* Al2ZnGeN4 in #31, temperature: 300, grain: 20: r²SCAN LTC in the direction of easiest heat flow at 300 K from the phonon Boltzmann equation at the r2SCAN level 75.04 W/(m·K), r2SCAN-BTE orientationally averaged lattice thermal conductivity at 300 K in the isotopically pure limit 75.36 W/(m·K), four-phonon contribution to the total scattering rate of heat-carrying phonons at 300 K (BTE, r2SCAN) 2.8 %, phonon mean free path at 50% cumulative lattice thermal conductivity at 300 K (BTE, r2SCAN) 587.1 nm, κ_lat along the a axis at 300 K from the phonon Boltzmann equation in r2SCAN 74.57 W/(m·K), lattice contribution to the thermal conductivity along b at 300 K (Boltzmann transport, r2SCAN meta-GGA) 62.03 W/(m·K)
* AlCr4 in #166, temperature: 300: r²SCAN (remark: without scattering by spins) LTC in the direction of easiest heat flow at 300 K from the phonon Boltzmann equation at the r2SCAN level 51.23 W/(m·K), r2SCAN-BTE orientationally averaged lattice thermal conductivity at 300 K in the isotopically pure limit 58.16 W/(m·K), κ_lat along the a axis at 300 K from the phonon Boltzmann equation in r2SCAN 51.23 W/(m·K), lattice contribution to the thermal conductivity along b at 300 K (Boltzmann transport, r2SCAN meta-GGA) 51.23 W/(m·K), κL,c(300 K) from DFT (r2SCAN) + phonon BTE 48.74 W/(m·K)
* AlYBa2O5 in #14, temperature: 300: r²SCAN LTC in the direction of easiest heat flow at 300 K from the phonon Boltzmann equation at the r2SCAN level 2.11 W/(m·K), r2SCAN-BTE orientationally averaged lattice thermal conductivity at 300 K in the isotopically pure limit 1.91 W/(m·K), four-phonon contribution to the total scattering rate of heat-carrying phonons at 300 K (BTE, r2SCAN) 12.9 %, phonon mean free path at 50% cumulative lattice thermal conductivity at 300 K (BTE, r2SCAN) 20.8 nm, κ_lat along the a axis at 300 K from the phonon Boltzmann equation in r2SCAN 1.83 W/(m·K), lattice contribution to the thermal conductivity along b at 300 K (Boltzmann transport, r2SCAN meta-GGA) 2.11 W/(m·K)
* CdGe6Te7 in R3, temperature: 300: r2SCAN+rVV10 LTC in the direction of easiest heat flow at 300 K from the phonon Boltzmann equation at the r2SCAN level 1.04 W/(m·K), r2SCAN-BTE orientationally averaged lattice thermal conductivity at 300 K in the isotopically pure limit 0.92 W/(m·K), four-phonon contribution to the total scattering rate of heat-carrying phonons at 300 K (BTE, r2SCAN) 16.0 %, phonon mean free path at 50% cumulative lattice thermal conductivity at 300 K (BTE, r2SCAN) 9.0 nm, κ_lat along the a axis at 300 K from the phonon Boltzmann equation in r2SCAN 1.04 W/(m·K), lattice contribution to the thermal conductivity along b at 300 K (Boltzmann transport, r2SCAN meta-GGA) 1.04 W/(m·K)
* AlCrB2O6 in #12, temperature: 300, grain: 20: r²SCAN (remark: without scattering by spins) LTC in the direction of easiest heat flow at 300 K from the phonon Boltzmann equation at the r2SCAN level 44.20 W/(m·K), r2SCAN-BTE orientationally averaged lattice thermal conductivity at 300 K in the isotopically pure limit 35.47 W/(m·K), κ_lat along the a axis at 300 K from the phonon Boltzmann equation in r2SCAN 33.02 W/(m·K), lattice contribution to the thermal conductivity along b at 300 K (Boltzmann transport, r2SCAN meta-GGA) 44.20 W/(m·K), κL,c(300 K) from DFT (r2SCAN) + phonon BTE 27.76 W/(m·K)
* zinc tin nitride in #26, temperature: 300: r2SCAN+rVV10 LTC in the direction of easiest heat flow at 300 K from the phonon Boltzmann equation at the r2SCAN level 65.12 W/(m·K), r2SCAN-BTE orientationally averaged lattice thermal conductivity at 300 K in the isotopically pure limit 66.87 W/(m·K), four-phonon contribution to the total scattering rate of heat-carrying phonons at 300 K (BTE, r2SCAN) 5.8 %, phonon mean free path at 50% cumulative lattice thermal conductivity at 300 K (BTE, r2SCAN) 219.2 nm, κ_lat along the a axis at 300 K from the phonon Boltzmann equation in r2SCAN 65.12 W/(m·K), lattice contribution to the thermal conductivity along b at 300 K (Boltzmann transport, r2SCAN meta-GGA) 49.11 W/(m·K)
* MnRaO3 in #194, temperature: 300: r²SCAN (remark: without scattering by spins) LTC in the direction of easiest heat flow at 300 K from the phonon Boltzmann equation at the r2SCAN level 47.08 W/(m·K), r2SCAN-BTE orientationally averaged lattice thermal conductivity at 300 K in the isotopically pure limit 18.05 W/(m·K), κ_lat along the a axis at 300 K from the phonon Boltzmann equation in r2SCAN 3.46 W/(m·K), lattice contribution to the thermal conductivity along b at 300 K (Boltzmann transport, r2SCAN meta-GGA) 3.46 W/(m·K), κL,c(300 K) from DFT (r2SCAN) + phonon BTE 47.08 W/(m·K)
* PbCs2Si in #112, temperature: 300: r²SCAN LTC in the direction of easiest heat flow at 300 K from the phonon Boltzmann equation at the r2SCAN level 0.18 W/(m·K), r2SCAN-BTE orientationally averaged lattice thermal conductivity at 300 K in the isotopically pure limit 0.17 W/(m·K), four-phonon contribution to the total scattering rate of heat-carrying phonons at 300 K (BTE, r2SCAN) 10.3 %, phonon mean free path at 50% cumulative lattice thermal conductivity at 300 K (BTE, r2SCAN) 18.1 nm, κ_lat along the a axis at 300 K from the phonon Boltzmann equation in r2SCAN 0.18 W/(m·K), lattice contribution to the thermal conductivity along b at 300 K (Boltzmann transport, r2SCAN meta-GGA) 0.18 W/(m·K)
* Be7SiN6 in Pmm2, temperature: 300: r²SCAN LTC in the direction of easiest heat flow at 300 K from the phonon Boltzmann equation at the r2SCAN level 51.99 W/(m·K), r2SCAN-BTE orientationally averaged lattice thermal conductivity at 300 K in the isotopically pure limit 37.54 W/(m·K), four-phonon contribution to the total scattering rate of heat-carrying phonons at 300 K (BTE, r2SCAN) 4.5 %, phonon mean free path at 50% cumulative lattice thermal conductivity at 300 K (BTE, r2SCAN) 50.3 nm, κ_lat along the a axis at 300 K from the phonon Boltzmann equation in r2SCAN 51.99 W/(m·K), lattice contribution to the thermal conductivity along b at 300 K (Boltzmann transport, r2SCAN meta-GGA) 33.94 W/(m·K)
* NbSe2I2 in #12, temperature: 300: r2SCAN+rVV10 LTC in the direction of easiest heat flow at 300 K from the phonon Boltzmann equation at the r2SCAN level 4.20 W/(m·K), r2SCAN-BTE orientationally averaged lattice thermal conductivity at 300 K in the isotopically pure limit 2.67 W/(m·K), four-phonon contribution to the total scattering rate of heat-carrying phonons at 300 K (BTE, r2SCAN) 5.8 %, phonon mean free path at 50% cumulative lattice thermal conductivity at 300 K (BTE, r2SCAN) 45.5 nm, κ_lat along the a axis at 300 K from the phonon Boltzmann equation in r2SCAN 3.08 W/(m·K), lattice contribution to the thermal conductivity along b at 300 K (Boltzmann transport, r2SCAN meta-GGA) 4.20 W/(m·K)
* magnesium sulphide in #216, temperature: 300: r²SCAN LTC in the direction of easiest heat flow at 300 K from the phonon Boltzmann equation at the r2SCAN level 43.33 W/(m·K), r2SCAN-BTE orientationally averaged lattice thermal conductivity at 300 K in the isotopically pure limit 46.00 W/(m·K), four-phonon contribution to the total scattering rate of heat-carrying phonons at 300 K (BTE, r2SCAN) 11.7 %, phonon mean free path at 50% cumulative lattice thermal conductivity at 300 K (BTE, r2SCAN) 65.5 nm, κ_lat along the a axis at 300 K from the phonon Boltzmann equation in r2SCAN 43.33 W/(m·K), lattice contribution to the thermal conductivity along b at 300 K (Boltzmann transport, r2SCAN meta-GGA) 43.33 W/(m·K)
* InK2RbAs2 in #57: r2SCAN+rVV10 LTC in the direction of easiest heat flow at 300 K from the phonon Boltzmann equation at the r2SCAN level 1.03 W/(m·K)
* MgCa2S3 in #164, temperature: 300, grain: 20: r²SCAN LTC in the direction of easiest heat flow at 300 K from the phonon Boltzmann equation at the r2SCAN level 10.12 W/(m·K), r2SCAN-BTE orientationally averaged lattice thermal conductivity at 300 K in the isotopically pure limit 9.11 W/(m·K), four-phonon contribution to the total scattering rate of heat-carrying phonons at 300 K (BTE, r2SCAN) 18.7 %, phonon mean free path at 50% cumulative lattice thermal conductivity at 300 K (BTE, r2SCAN) 16.0 nm, κ_lat along the a axis at 300 K from the phonon Boltzmann equation in r2SCAN 8.22 W/(m·K), lattice contribution to the thermal conductivity along b at 300 K (Boltzmann transport, r2SCAN meta-GGA) 8.22 W/(m·K)
* CdCs2SiSe4 in #15, temperature: 300: r2SCAN+rVV10 LTC in the direction of easiest heat flow at 300 K from the phonon Boltzmann equation at the r2SCAN level 0.37 W/(m·K), r2SCAN-BTE orientationally averaged lattice thermal conductivity at 300 K in the isotopically pure limit 0.33 W/(m·K), four-phonon contribution to the total scattering rate of heat-carrying phonons at 300 K (BTE, r2SCAN) 15.4 %, phonon mean free path at 50% cumulative lattice thermal conductivity at 300 K (BTE, r2SCAN) 14.2 nm, κ_lat along the a axis at 300 K from the phonon Boltzmann equation in r2SCAN 0.37 W/(m·K), lattice contribution to the thermal conductivity along b at 300 K (Boltzmann transport, r2SCAN meta-GGA) 0.36 W/(m·K)
* Ag2InGaTe4 in I-42m, temperature: 300: r2SCAN+rVV10 LTC in the direction of easiest heat flow at 300 K from the phonon Boltzmann equation at the r2SCAN level 1.61 W/(m·K), r2SCAN-BTE orientationally averaged lattice thermal conductivity at 300 K in the isotopically pure limit 1.45 W/(m·K), four-phonon contribution to the total scattering rate of heat-carrying phonons at 300 K (BTE, r2SCAN) 33.1 %, phonon mean free path at 50% cumulative lattice thermal conductivity at 300 K (BTE, r2SCAN) 16.3 nm, κ_lat along the a axis at 300 K from the phonon Boltzmann equation in r2SCAN 1.61 W/(m·K), lattice contribution to the thermal conductivity along b at 300 K (Boltzmann transport, r2SCAN meta-GGA) 1.61 W/(m·K)
* Cu2BaO4 in #88, temperature: 300: r²SCAN LTC in the direction of easiest heat flow at 300 K from the phonon Boltzmann equation at the r2SCAN level 7.92 W/(m·K), r2SCAN-BTE orientationally averaged lattice thermal conductivity at 300 K in the isotopically pure limit 7.58 W/(m·K), four-phonon contribution to the total scattering rate of heat-carrying phonons at 300 K (BTE, r2SCAN) 5.4 %, phonon mean free path at 50% cumulative lattice thermal conductivity at 300 K (BTE, r2SCAN) 50.0 nm, κ_lat along the a axis at 300 K from the phonon Boltzmann equation in r2SCAN 7.92 W/(m·K), lattice contribution to the thermal conductivity along b at 300 K (Boltzmann transport, r2SCAN meta-GGA) 7.92 W/(m·K)
* Be2B2O5 in Cm, temperature: 300: r²SCAN LTC in the direction of easiest heat flow at 300 K from the phonon Boltzmann equation at the r2SCAN level 178.11 W/(m·K), r2SCAN-BTE orientationally averaged lattice thermal conductivity at 300 K in the isotopically pure limit 107.98 W/(m·K), four-phonon contribution to the total scattering rate of heat-carrying phonons at 300 K (BTE, r2SCAN) 2.0 %, phonon mean free path at 50% cumulative lattice thermal conductivity at 300 K (BTE, r2SCAN) 121.7 nm, κ_lat along the a axis at 300 K from the phonon Boltzmann equation in r2SCAN 78.14 W/(m·K), lattice contribution to the thermal conductivity along b at 300 K (Boltzmann transport, r2SCAN meta-GGA) 178.11 W/(m·K)
* Cs2HgCd4SnSe8 in C2/c, temperature: 300: r2SCAN+rVV10 LTC in the direction of easiest heat flow at 300 K from the phonon Boltzmann equation at the r2SCAN level 0.28 W/(m·K), r2SCAN-BTE orientationally averaged lattice thermal conductivity at 300 K in the isotopically pure limit 0.26 W/(m·K), four-phonon contribution to the total scattering rate of heat-carrying phonons at 300 K (BTE, r2SCAN) 30.9 %, phonon mean free path at 50% cumulative lattice thermal conductivity at 300 K (BTE, r2SCAN) 2.9 nm, κ_lat along the a axis at 300 K from the phonon Boltzmann equation in r2SCAN 0.28 W/(m·K), lattice contribution to the thermal conductivity along b at 300 K (Boltzmann transport, r2SCAN meta-GGA) 0.28 W/(m·K)
* CdBa11Te4O24 in #88, temperature: 300: r2SCAN+rVV10 LTC in the direction of easiest heat flow at 300 K from the phonon Boltzmann equation at the r2SCAN level 1.33 W/(m·K), r2SCAN-BTE orientationally averaged lattice thermal conductivity at 300 K in the isotopically pure limit 1.24 W/(m·K), four-phonon contribution to the total scattering rate of heat-carrying phonons at 300 K (BTE, r2SCAN) 8.9 %, phonon mean free path at 50% cumulative lattice thermal conductivity at 300 K (BTE, r2SCAN) 35.1 nm, κ_lat along the a axis at 300 K from the phonon Boltzmann equation in r2SCAN 1.33 W/(m·K), lattice contribution to the thermal conductivity along b at 300 K (Boltzmann transport, r2SCAN meta-GGA) 1.33 W/(m·K)
* ordered Sn0.1Ge0.5Si0.4 in #82, temperature: 300: r²SCAN LTC in the direction of easiest heat flow at 300 K from the phonon Boltzmann equation at the r2SCAN level 39.16 W/(m·K), r2SCAN-BTE orientationally averaged lattice thermal conductivity at 300 K in the isotopically pure limit 46.23 W/(m·K), four-phonon contribution to the total scattering rate of heat-carrying phonons at 300 K (BTE, r2SCAN) 7.3 %, phonon mean free path at 50% cumulative lattice thermal conductivity at 300 K (BTE, r2SCAN) 677.2 nm, κ_lat along the a axis at 300 K from the phonon Boltzmann equation in r2SCAN 39.16 W/(m·K), lattice contribution to the thermal conductivity along b at 300 K (Boltzmann transport, r2SCAN meta-GGA) 39.16 W/(m·K)
* ordered BeSe0.5S0.5 in #122, temperature: 300: r²SCAN LTC in the direction of easiest heat flow at 300 K from the phonon Boltzmann equation at the r2SCAN level 61.38 W/(m·K), r2SCAN-BTE orientationally averaged lattice thermal conductivity at 300 K in the isotopically pure limit 66.74 W/(m·K), four-phonon contribution to the total scattering rate of heat-carrying phonons at 300 K (BTE, r2SCAN) 3.0 %, phonon mean free path at 50% cumulative lattice thermal conductivity at 300 K (BTE, r2SCAN) 313.2 nm, κ_lat along the a axis at 300 K from the phonon Boltzmann equation in r2SCAN 52.51 W/(m·K), lattice contribution to the thermal conductivity along b at 300 K (Boltzmann transport, r2SCAN meta-GGA) 52.51 W/(m·K)
* B2BiAs in #115, temperature: 300: r2SCAN+rVV10 LTC in the direction of easiest heat flow at 300 K from the phonon Boltzmann equation at the r2SCAN level 175.30 W/(m·K), r2SCAN-BTE orientationally averaged lattice thermal conductivity at 300 K in the isotopically pure limit 148.81 W/(m·K), four-phonon contribution to the total scattering rate of heat-carrying phonons at 300 K (BTE, r2SCAN) 8.0 %, phonon mean free path at 50% cumulative lattice thermal conductivity at 300 K (BTE, r2SCAN) 291.9 nm, κ_lat along the a axis at 300 K from the phonon Boltzmann equation in r2SCAN 175.30 W/(m·K), lattice contribution to the thermal conductivity along b at 300 K (Boltzmann transport, r2SCAN meta-GGA) 175.30 W/(m·K)
* half-Heusler ZrPdPb in F-43m, temperature: 300: r²SCAN LTC in the direction of easiest heat flow at 300 K from the phonon Boltzmann equation at the r2SCAN level 10.04 W/(m·K), r2SCAN-BTE orientationally averaged lattice thermal conductivity at 300 K in the isotopically pure limit 10.24 W/(m·K), four-phonon contribution to the total scattering rate of heat-carrying phonons at 300 K (BTE, r2SCAN) 4.3 %, phonon mean free path at 50% cumulative lattice thermal conductivity at 300 K (BTE, r2SCAN) 104.3 nm, κ_lat along the a axis at 300 K from the phonon Boltzmann equation in r2SCAN 10.04 W/(m·K), lattice contribution to the thermal conductivity along b at 300 K (Boltzmann transport, r2SCAN meta-GGA) 10.04 W/(m·K)
* AcHO in #216, temperature: 300: r²SCAN LTC in the direction of easiest heat flow at 300 K from the phonon Boltzmann equation at the r2SCAN level 22.64 W/(m·K), r2SCAN-BTE orientationally averaged lattice thermal conductivity at 300 K in the isotopically pure limit 22.64 W/(m·K), four-phonon contribution to the total scattering rate of heat-carrying phonons at 300 K (BTE, r2SCAN) 6.1 %, phonon mean free path at 50% cumulative lattice thermal conductivity at 300 K (BTE, r2SCAN) 264.3 nm, κ_lat along the a axis at 300 K from the phonon Boltzmann equation in r2SCAN 22.64 W/(m·K), lattice contribution to the thermal conductivity along b at 300 K (Boltzmann transport, r2SCAN meta-GGA) 22.64 W/(m·K)